Simulation summary

Calculations on YGa<sub>3</sub> in Pm-3m with LDA yield a bulk modulus K of 82 GPa.

With r2SCAN+rVV10, we obtain for ordered In<sub>0.5</sub>Ga<sub>0.5</sub>N in Pna2<sub>1</sub> a bulk modulus K of 170 GPa.

With GGA-PBEsol, we obtain for Zr<sub>3</sub>P in Pnma a bulk modulus K of 131 GPa.

With r²SCAN, we obtain for YGa<sub>2</sub> in P6/mmm a bulk modulus K of 82 GPa.